Computed values

HSE06 predicts that Cu4Hg2SiGeS8 (Pm) has a theoretical min. direct gap of 1.468 eV.